reaction iPr-dad* → CH3CH(CH3)NCHCNCH(CH3)CH3* + H* on Co/Si-terminated CoSi(100), iPr-dad: 1,4-diisopropyl-1,4-diazabutadiene by RPBE//rev-vdW-DF2 => activation barrier from the adsorbed reactant 0.59 eV, energy of the transition state relative to the gas-phase reactant 0.06 eV
ordered Hf0.5Zr0.5O2 [Pc], Hf-site Fe (Fe_Hf), polar orthorhombic phase, Hf and Zr in alternate (001) planes, charge -1, spin 5/2, about C1 symmetry, nucleus: O with 1 Hf at 2.02 Å, 1 Fe at 2.07 Å and 1 Zr at 2.12 Å, 2.07 Å from the atom with the most spin by r2SCAN on HSE06 geometries => quadrupole coupling eQVzz/h of ¹⁷O 1.82 MHz, net spin on the atom (in its Voronoi cell) 0.112 electrons
α-Al2O3 [R-3c], F-C pair (F_O–C_Al), in its lowest form at each charge by HSE06 (remark: not checked against measurements) => relaxation volume (charge +1, Fermi level at the valence band top) 0.1 Å³, relaxation volume (charge +1, Fermi level at the conduction band bottom) 8.4 Å³
Pt [Fm-3m], kink in the close-packed type-B ledge, whose riser is a triangular microfacet, on the (111) surface, unreconstructed, from the vicinal (17 19 9) surface with kinks 12.5 Å apart and terraces 8.0 Å wide by LDA on rescaled PBEsol geometries (remark: the same calculation in r2SCAN+rVV10 missed its lab check; not converged with the slab's thickness or the k-mesh) => kink formation energy 270 meV, mean distance between thermal kinks (estimated at 25 °C for independent kinks) 5000 nm, mean distance between thermal kinks (estimated at 200 °C for independent kinks) 100 nm, mean distance between thermal kinks (estimated at 400 °C for independent kinks) 15 nm
gaseous GaHMe, name: hydrido(methyl)gallium by ωB97M-V//ωB97X-D3(BJ) => Ga 4p share of the orbital emptied by vertical ionization 46 %, Ga 4s share of the orbital emptied by vertical ionization 22 %, H 1s share of the orbital emptied by vertical ionization 12 %, C 2p share of the orbital emptied by vertical ionization 11 %, share of the orbital emptied by vertical ionization that lies outside the free atoms' occupied shells 8 %, root-mean-square radius of the orbital emptied by vertical ionization 1.8 Å
MgO, Mg-site Hg (Hg_Mg), in its lowest form at each charge by HSE06 (remark: not checked against measurements) => transition level above valence band (+1/0) 1.00 eV, pressure coefficient of the transition level's height above the valence band (+1/0) 9 meV/GPa, pressure coefficient of the transition level's depth below the conduction band (+1/0) 56 meV/GPa
hexagonal BN, H-vacancy pair (H_i–Va_N), at the measured lattice, charge -1, spin 1/2, about Cs symmetry, nucleus: B with 3 N at 1.42 to 1.43 Å, 2.39 Å from the atom with the most spin by HSE06 (remark: in a test radical the isotropic part was over 25% off the all-electron value) => principal ¹¹B hyperfine value (smallest in size) 0.87 MHz, principal ¹¹B hyperfine value (middle in size) 2.30 MHz, principal ¹¹B hyperfine value (largest in size) 12.2 MHz, core-polarization part of the isotropic ¹¹B hyperfine coupling -6.01 MHz
fluorinated wurtzite ZnO(0001), with 5.6 bridging F per nm², surface F atom (bonded to 3 Zn; level with the surface's top heavy atom; one of 6 alike) by HSE06 ΔSCF on r2SCAN+rVV10 geometries (remark: its lab check passed, but had no case like this; the slab has an unscreened polarization field) => core-level F 1s binding energy (from the vacuum level, calibrated to one measured line) 689.35 eV
one added water molecule (whole or as two hydroxyls) in amorphous In-Zn oxide (In:Zn = 2:1), at a site beside a void where it rests at charge 0 as two hydroxyls, with O bonded to Zn at 1.94 Å, In at 2.24 Å, and O bonded to Zn at 2.10 Å, In at 2.21 Å, In at 2.25 Å, Fermi level at the conduction band minimum, against water vapour by HSE06 (remark: a learned potential made the glass; not checked against measurements, and a related check on crystals missed; without dispersion; one site in one model) => formation energy (charge 0) -2.12 eV
reaction Mo(cyclo[C(CHCH3)CHCHCHCHCH])(PhEt)* → Mo(PhEt)* + cyclo[C(CHCH3)CHCHCHCHCH]* on Mo(111), PhEt: ethylbenzene by RPBE//rev-vdW-DF2 (remark: this method puts whole depositions too far uphill) => reaction energy (each species adsorbed separately) -0.88 eV
o-HfO2 [Pca21], Si-N pair (Si_Hf–N_O), in its lowest form at each charge by HSE06 (remark: not checked against measurements) => lowest principal value of the elastic dipole (positive if it expands the crystal) (charge -1, Fermi level at the valence band top) -2.8 eV, middle principal value of the elastic dipole (positive if it expands the crystal) (charge -1, Fermi level at the valence band top) 5.4 eV, highest principal value of the elastic dipole (positive if it expands the crystal) (charge -1, Fermi level at the valence band top) 12.8 eV
solution-phase reaction NH3 + Ge(OH)2(SiH3)2 → Ge(OH)2(NH2)(SiH3) + SiH4 (solvent: water), undissociated molecules at 1 mol/L in pure water, no explicit solvent by DLPNO-CCSD(T)/CBS//B3LYP-D4 plus ωB97M-V/SMD solvation (remark: checked against only a few measurements) => Gibbs energy of reaction at 25 °C -10.9 kJ/mol
a-In–Ga–Zn–O with cation ratio In:Ga:Zn = 2:1:1, In atom (bonded to 5 O at 2.06 to 2.19 Å), defect-free, quenched sample 7 by LAK on r2SCAN geometries (remark: such values missed their lab check, which had only other elements; a learned potential made the glass) => quadrupole coupling C_Q of ¹¹⁵In 128 MHz
SbH2I → SbH2 + I (gas phase) by CCSD(T)//ωB97X-D3(BJ) (remark: not checked against measurements) => bond dissociation energy at 0 K 2.03 eV
gas-phase reaction GeMe2(NMe2)2 → GeMe(NMe2)2 + Me by a collision-limit estimate on PBE0-D3(BJ) (remark: not checked against measurements) => log10 of an upper bound on the high-pressure rate constant in s⁻¹ (200 °C) -15.5, log10 of an upper bound on the high-pressure rate constant in s⁻¹ (300 °C) -9.5, log10 of an upper bound on the high-pressure rate constant in s⁻¹ (400 °C) -5.3
InGaZnO4 [P2/m], vacancy of In, Ga and Zn ordered in rows, charge -2, spin 1/2, on the In site with 6 O at a mean 2.19 Å, about Cs symmetry by DD-PBE0 on HSE06 geometries => net spin on all the Ga atoms 0.00 electrons, net spin on all the In atoms -0.01 electrons, net spin on all the O atoms 1.00 electrons, net spin on all the Zn atoms 0.01 electrons
SiH2I* → SiH2* + I* on Ru/Si-terminated RuSi(110) with the CsCl structure by RPBE//rev-vdW-DF2 (remark: not checked against measurements) => reaction energy (each species adsorbed separately) -0.06 eV
amorphous Si3N4 with 4.3 NH2 and 4.3 NH per nm², Hf atom (bonded to 4 Cl, and to 2 N of the surface) of intact adsorbed HfCl4, coverage 0.86 per nm² by HSE06 ΔSCF on r2SCAN+rVV10 geometries (remark: its lab check passed, but had no case like this; one small patch, and a learned potential made the glass; the surface is metastable, as it has a lower form; its calibration, in a metal, may not carry over; less sure, as electrons probably drifted into a level that the hole pulls down; less sure for a transition metal in a compound) => core-level Hf 4f7/2 binding energy (from the vacuum level of the adsorbate-free surface, calibrated to one measured line) 21.22 eV
gas-phase dissociative ionization e⁻ + RhCp(CO)(OH2) → RhCp(CO)⁺ + H2O + 2 e⁻ by r2SCAN-D4//ωB97X-D3(BJ) (remark: not checked against measurements) => thermochemical threshold energy at 0 K 7.64 eV
SiCl2F adsorbed on Si-terminated MnP-type RhSi(011) (axes b < a < c) by r2SCAN+rVV10//rev-vdW-DF2 (remark: the same calculation in rev-vdW-DF2 missed its lab check; some starts fell apart, so it may be short-lived) => formation energy (against HF(g), SiH4(g), HCl(g) and H2(g)) -4.27 eV
β-Ga2O3 [C2/m], N in an interstitial position (N_i), net spin 0 μB at charge +3 and 1 μB at charge +2, in a metastable form at charge +3 by HISS (remark: the same atoms are lower as another defect; the host also self-traps holes; such barriers missed their lab check, and real ones can be far lower) => classical capture barrier from the configuration-coordinate curves (hole capture at charge +2) 0.00 eV, Marcus capture barrier (hole capture at charge +2) 0.00 eV
SiH4(ads) → SiH3(ads) + H(ads) on Si-terminated Mo5Si3(110) by RPBE//rev-vdW-DF2 (remark: not checked against measurements) => reaction energy (each species adsorbed separately) -0.71 eV
Ir, substitutional Cr dopant (Cr_Ir) by PBEsol (remark: this method missed its lab check) => relaxation volume -2.6 Å³, slope of the formation energy with tensile biaxial strain in the (111) plane 93 meV/%, slope of the formation energy with tensile strain under uniaxial stress along [100] 27 meV/%
bare (100) face of TiN, reaction [C2H3O2]* + Ru(PhEt)(Et-chd) → [C2H3O2]Ru(PhEt)* + Et-chd (Ru(PhEt)(Et-chd) = (1-ethyl-1,4-cyclohexadiene)(ethylbenzene)ruthenium) at a full inhibitor layer of acetic acid (bound by AcOH → C2H3O2* + ½ H2; 5.6 per nm²), 1.78 nm² cell by optB88-vdW//r2SCAN+rVV10 (remark: not checked against measurements; from a constrained structure, not a true saddle) => transition-state energy (relative to the separated reactants) 4.38 eV